First-principles data

1. C12H12S4 (P21/c), at 4 GPa: rVV10 electron effective mass 5.98 mₑ
2. ZnRuY2C (#123), +2% equibiaxial strain in (100), other strain components zero: HSE06 density of states within about 0.2 eV of the Fermi energy 0.225 states/eV per atom, strain energy 16.26 meV per atom, average in-plane stress (σ_xx + σ_yy)/2 (tensile > 0) 6.548 GPa